According to PBEsol on HSE06 geometries, a pair made of O-site C and Si-site Mg (C_O–Mg_Si) in alpha-quartz SiO2 (charge 0, spin 1, about C1 symmetry, nucleus: Si with 3 O at 1.62 Å and 1 C at 1.84 Å, 1.84 Å from the atom with the most spin) (remark: the ground state is unsure; the isotropic part lacks core polarization) has an isotropic HFCC of ²⁹Si of -27.9 MHz and a ²⁹Si dipolar hyperfine coupling T (A∥ = a_iso + 2T) of -3.40 MHz.
According to ωB97X-D3(BJ), gaseous AlMe(OH)2 (name: dihydroxo(methyl)aluminium) has an Al Hirshfeld charge of 0.66 e, a Hirshfeld charge of the methyl ligand of -0.16 e and a sum of the O and H Hirshfeld charges in each hydroxo ligand of -0.24 e.
According to r²SCAN-D4//ωB97X-D3(BJ), the gas-phase dissociative ionization e⁻ + Ru(CO)2(CNMe) → Ru(CO)2 + CNMe⁺ + 2 e⁻ (CNMe: methyl isocyanide) (remark: not checked against measurements) has a 0 K thermochemical limit for the reaction of 13.08 eV.
According to rev-vdW-DF2//r²SCAN+rVV10, the removal of one surface atom as H2O(g) on HF adsorbed at 3.1 nm⁻² on hydroxylated bixbyite Y2O3(111) bearing 3.1 bridge-bonded OH per nm² (1.94 nm² supercell) (remark: not checked against measurements; a rebuilt layer, which a real surface needn't reach; an upper bound) has a removal energy of the most easily removed site found, with surface species providing any ligands of 1.38 eV.
At the LAK on r²SCAN geometries level, a Ga atom (bonded to 4 O at 1.81 to 1.87 Å) (the higher in coupling of 2 such) in amorphous In-Ga-Zn oxide (In:Ga:Zn = 1:1:4) (defect-free, quenched sample 3) (remark: such values missed their lab check; a learned potential made the glass) shows a ⁷¹Ga quadrupole coupling constant (C_Q) of -9.9 MHz.
At the ωB97M-V//PBE0-D3(BJ) level, the gas-phase reaction W(NtBu)2(OEt)2 → W(NtBu)2(OEt) + OEt (remark: not checked against measurements) shows a bond dissociation enthalpy, ΔH_298 of 414.7 kJ mol⁻¹, a ΔG (298 K, 1 bar) of 348 kJ mol⁻¹, a ΔG (500 K, 1 bar) of 300 kJ mol⁻¹ and a ΔG (700 K, 1 bar) of 252 kJ mol⁻¹.
At the RPBE//rev-vdW-DF2 level, AlCl4 adsorbed on the (110) facet of Al3Ti with Al as the terminating layer (remark: the same calculation in rev-vdW-DF2 missed its lab check; some starts fell apart, so it may be short-lived) shows an E_f [reference phases: Al(s), HCl(g), H2(g)] of -4.75 eV.
At the DD-PBE0 on HSE06 geometries level, Ti-site W (W_Ti) in rutile (TiO2) (charge +1, spin 1/2, about D2h symmetry, nucleus: Ti with 6 O at 1.94 to 2.00 Å, 3.6 Å from the atom with the most spin, mean of 4 alike) (remark: not checked against measurements) shows a ⁴⁷Ti quadrupolar coupling constant of -16.8 MHz.
According to transition-state theory on CCSD(T)//PBE0-D3(BJ), the gas-phase reaction AlH2(OH) → AlH + H2O (remark: not checked against measurements) has a log10 of the high-pressure-limit rate constant in s⁻¹ at 200 °C of -20.9, a log10 of the high-pressure-limit rate constant in s⁻¹ at 300 °C of -14.8 and a log10 of the high-pressure-limit rate constant in s⁻¹ at 400 °C of -10.5.
At the rev-vdW-DF2 level, the reaction cyclo[C(CH2CH3)CH2CH2CH2CH]* → cyclo[C(CH2CH3)CH2CH2CHCH]* + H* on Si-terminated CoSi2(111) (remark: this method missed its lab check) shows a transition-state energy relative to the adsorbed reactant of 0.83 eV and a TS energy vs. gas-phase reactant of 0.11 eV.
According to PBE0-D3(BJ)//ωB97X-D3(BJ), the formation of the PH(NH2)⁺/H⁻ ion pair in electron collisions with free PH2(NH2) molecules (remark: not checked against measurements) has a 0 K thermochemical limit for the reaction of 9.97 eV.
According to harmonic transition-state theory on r²SCAN+rVV10//rev-vdW-DF2, the reaction Rh(acac)* + H* → Rh* + Hacac* on Si-terminated MnP-type RhSi(011) (axes b < a < c) (Hacac: acetylacetone (enol), acac: acetylacetonate) (remark: the same calculation in rev-vdW-DF2 missed its lab check on barriers; the saddle is only one stage's, and another may be higher; the barrier may be far too high, as the path may not begin at the reactant's lowest pose; DFT didn't follow the whole path) has a base-10 logarithm of the per-site forward rate constant in s⁻¹ at 200 °C and unit coverages of -5.5, a base-10 logarithm of the per-site forward rate constant in s⁻¹ at 300 °C and unit coverages of -2.0, a base-10 logarithm of the per-site forward rate constant in s⁻¹ at 400 °C and unit coverages of 0.5 and a log10 of the reverse rate constant in s⁻¹ at 300 °C, per site at unit coverages of 11.1.
According to DFT (r2SCAN), an O atom (bonded to 1 In and 2 Ga; 3.17 Å from the defect) at an O vacancy (charge +2; the missing O was bonded to 1 In and 2 Ga; nearest metals Ga at 1.9 Å, In at 2.5 Å, Ga at 2.7 Å, In at 3.4 Å and Ga at 3.5 Å) in amorphous InGaO_x (In/Ga = 1/1) (remark: not checked against measurements; a learned potential made the glass; includes a lasting rearrangement of the glass; without the cell's charged background, about 0.2 eV higher per unit of positive charge; with the core hole its sign may differ) has an O 1s binding energy shift without final-state effects, relative to the O average in the defect-free film of -0.52 eV and a defect-induced initial-state shift in the O 1s binding energy of the same atom of -0.32 eV.
At the DFT (r2SCAN) level, a Ga atom (bonded to 4 O; 2.51 Å from the defect) at interstitial H (charge -1; as a hydroxyl; nearest metals Ga at 2.5 Å, Zn at 2.5 Å, Ga at 2.6 Å, In at 3.0 Å and Zn at 3.4 Å) in amorphous In-Ga-Zn oxide (In:Ga:Zn = 1:3:2) (remark: such values missed their lab check; a learned potential made the glass; metals trap two of the electrons, and in HSE06 such forms are almost never as stable as charge +1) shows a ⁷¹Ga quadrupole coupling constant (C_Q) of 25.2 MHz and a quadrupolar asymmetry of 0.30.
At the DLPNO-CCSD(T)/CBS//B3LYP-D4 plus ωB97M-V/SMD solvation level, Si–H bond cleavage in the silicon cluster model SiH(SiH3)2-H by HF2⁻ in aqueous solution (3 additional explicit H₂O, etchant at 1 mol L⁻¹, associative reaction path) (remark: this method missed its lab check) shows an activation free energy at 25 °C (largest rise from the reactants or any earlier minimum) of 87.4 kJ mol⁻¹ and a log10 of the per-bond transition state theory rate in s⁻¹ at 25 °C in 1 M etchant of -2.5.
According to HSE06 on r²SCAN geometries, an O atom (bonded to 1 In, 1 Ga and 1 Zn; 3.17 Å from the defect) at interstitial H (charge +1; as a hydroxyl; nearest metals Zn at 2.5 Å, Zn at 2.7 Å, Zn at 2.8 Å, In at 2.9 Å and Ga at 3.6 Å) in amorphous oxide with a metal composition of In:Ga:Zn = 4:2:3 (remark: such values missed their lab check; a learned potential made the glass) has a ¹⁷O C_Q of 4.51 MHz.
At the HSE06 (partly with r²SCAN force constants) + T-matrix and Boltzmann transport level, Ge-site As (As_Ge) in rutile GeO2 [No. 136] (defect charge +1, concentration 1e20 cm⁻³, carrier-phonon scattering not included) (remark: the same calculation in r2SCAN missed its lab check on dopants that give free carriers; the defect's scattering is probably a little low; the change in the bonds probably reaches beyond the atoms calculated) shows a mean phonon scattering rate at 1.5 THz due solely to defect-induced IFC changes of 0.037 ns⁻¹, a mean phonon scattering rate at 2 THz due solely to defect-induced IFC changes of 0.12 ns⁻¹, a mean phonon scattering rate at 3 THz due solely to defect-induced IFC changes of 0.81 ns⁻¹, a mean phonon scattering rate at 4 THz due solely to defect-induced IFC changes of 3.6 ns⁻¹, a mean phonon scattering rate at 6 THz due solely to defect-induced IFC changes of 19 ns⁻¹ and a mean phonon scattering rate at 8 THz due solely to defect-induced IFC changes of 26 ns⁻¹.
According to r²SCAN-D4//ωB97X-D3(BJ), the pre-reaction complex in the gas-phase reaction of MoOF4 with cyclo[CH2SiH2CH2SiH2] to give MoO(CH2SiH2CH2SiH2F)F3 (singlet; second reactant: a molecular model of a carbosilane ring of two Si; surface modeled: a low-k organosilicate) (remark: not checked against measurements) has a ΔH_298 with respect to the isolated reactants of -25.7 kJ mol⁻¹.
According to HSE06-D3(BJ)//r²SCAN+rVV10, the reaction Y* + 3 F* + HCOOH(g) → Y vacancy + YF2(HCOO)(g) + HF(g) at a top Y atom (originally bonded to 8 F) on YF3(010) surface (1.66 nm² supercell) (remark: r2SCAN+rVV10 missed its lab check on which materials etch) has a ΔE_overall per atom removed of 5.56 eV.
At the HSE06 (relaxed in HSE06) + transition-state theory with r²SCAN prefactors level, an O vacancy holding two H in amorphous Ga-Zn oxide (Ga:Zn = 1:5) (mean over sites) (remark: a learned potential made the glass; not checked against measurements) shows a common logarithm of the jump frequency in s⁻¹ for the lowest-barrier H migration step among metal cations, charge state 0, at 100 °C of 4.2, a common logarithm of the jump frequency in s⁻¹ for the lowest-barrier H migration step among metal cations, charge state 0, at 250 °C of 6.8 and a common logarithm of the jump frequency in s⁻¹ for the lowest-barrier H migration step among metal cations, charge state 0, at 400 °C of 8.2.
At the r²SCAN+rVV10 level, a freestanding SnO2 thin film with (001) surfaces and 7 cation layers derived from the orthorhombic α-PbO2-type structure (Pbcn) (indices based on a 4.7 × 5.7 × 5.2 Å unit cell, bare surfaces) (remark: not checked against measurements) shows a cation interlayer distance d_1,2, counted from the surface and averaged over the two sides of the slab of 2.604 Å, a cation interlayer distance d_2,3, counted from the surface and averaged over the two sides of the slab of 2.623 Å and a cation interlayer distance d_3,4, counted from the surface and averaged over the two sides of the slab of 2.611 Å.
According to r²SCAN on HSE06 geometries, O-site P (P_O) in β-Ga2O3 [No. 12] (charge +2, spin 1/2, on the O site with 3 Ga at a mean 1.91 Å, about C1 symmetry, nucleus: O with 3 Ga at 1.85 to 1.95 Å, 2.76 Å from the atom with the most spin) (remark: this charge is never the stable one; in a test radical the isotropic part was over 25% off the all-electron value) has an isotropic hyperfine interaction with the oxygen-17 nucleus of -21.3 MHz and an anisotropic ¹⁷O hyperfine coupling constant b (A∥ = a + 2b) of -7.22 MHz.
At the scalar-relativistic r²SCAN level, an isolated pair of neutral O and Ti atoms (lowest electronic state found, spin-unrestricted) shows a ⟨S**2⟩ at r = 0.9 Å of 2.00, a ⟨S**2⟩ at r = 1 Å of 2.00, a ⟨S**2⟩ at r = 1.1 Å of 2.00, a ⟨S**2⟩ at r = 1.2 Å of 2.00, a ⟨S**2⟩ at r = 1.3 Å of 2.00 and a ⟨S**2⟩ at r = 1.4 Å of 2.01.
At the r²SCAN+rVV10 level, a polar orthorhombic Hf0.5Zr0.5O2(111) thin film (space group Pca2_1) with rhodium (111) top and bottom electrodes shorted together (6 cation planes thick, ordered alloy, fcc Rh strained to fit the film, abrupt single-domain model, polarization counted from cubic fluorite, at the interface that the polarization points toward) (remark: not checked against measurements) shows a 2D density of O(film)···Rh(electrode) close contacts of 6.6 per nm², a shortest contact distance between film O and electrode Rh atoms of 2.02 Å, a mean separation of film O and electrode Rh atoms in contact across the interface of 2.06 Å, a 2D density of Zr(film)···Rh(electrode) close contacts of 17.7 per nm², a shortest contact distance between film Zr and electrode Rh atoms of 2.87 Å and a mean separation of film Zr and electrode Rh atoms in contact across the interface of 3.36 Å.